{"formula": "orthorhombic Cl2K5PS4", "sg": "Amm2", "xc": "r²SCAN", "energy of formation [eV/atom]": -1.5}
{"formula": "monoclinic Mg4SSe3", "sg": "Pm", "xc": "MACE-MPA-0 (machine-learned potential)", "volume [Å³/atom]": 26}
{"formula": "monoclinic Ca4BiNbS8 (calcium bismuth niobium sulfide)", "sg": "C2/m", "xc": "r2SCAN+SOC", "remark": "doubtful: it includes the strain energy of another functional's geometry", "energy of formation [eV/atom]": -1.5}
{"formula": "orthorhombic TiFeO4 (titanium iron oxide)", "sg": "C222", "case": "+1.5% uniaxial strain along [110], other dimensions held", "xc": "GGA-PBEsol", "mean distance to the nearest neighbour [Å]": 1.894, "shortest distance from Ti to its first shell of neighbours [Å]": 1.923, "longest distance from Ti to its first shell of neighbours [Å]": 1.986}